{"compound": "amorphous Si3N4, surface groups: 4.3 NH2/nm² + 4.3 NH/nm²", "system": "inhibitor layer of benzaldehyde (bound by benzaldehyde + H* → C7H7O*), 1.16 nm² cell", "method": "optB88-vdW//r²SCAN+rVV10", "remark": "r2SCAN+rVV10 missed its lab check on layers' densities and losses; one patch of a glass that a learned potential made; the slab has a lower form; this layer may not form", "coverage at saturation, defined by site exhaustion or by further molecules gaining over 0.5 eV less than the first [molecules per nm²]": 4.3}
{"compound": "bare (0001) face of ruthenium", "system": "inhibitor layer of butyl(dimethylamino)dimethylsilane (bound by SiMe2(nBu)(NMe2) → SiC8H20N* + ½ H2), 1.57 nm² cell", "method": "RPBE//r²SCAN+rVV10", "remark": "r2SCAN+rVV10 missed its lab check on layers' densities and losses", "coverage at saturation, defined by site exhaustion or by further molecules gaining over 1.4 eV less than the first [molecules per nm²]": 1.9}
{"compound": "bare Cu(110)", "system": "inhibitor layer of (dimethylamino)trimethylsilane (bound by SiMe3(NMe2) → SiC5H14N* + ½ H2), 1.08 nm² cell", "method": "RPBE//r²SCAN+rVV10", "remark": "r2SCAN+rVV10 missed its lab check on layers' densities and losses", "coverage at saturation, defined by site exhaustion or by further molecules gaining over 0.5 eV less than the first [molecules per nm²]": 1.9}
{"compound": "amorphous Al2O3 with 7.2×10¹⁴ OH/cm²", "system": "inhibitor layer of 1,3-dimethylimidazol-2-ylidene (bound by IMe → IMe*), 1.11 nm² cell", "method": "HSE06-D3(BJ)//r²SCAN+rVV10", "remark": "r2SCAN+rVV10 missed its lab check on layers' densities and losses; one more molecule would fit; one patch of a glass that a learned potential made; the slab has a lower form", "coverage at saturation, defined by site exhaustion or by further molecules gaining over 0.5 eV less than the first [molecules per nm²]": 0.9}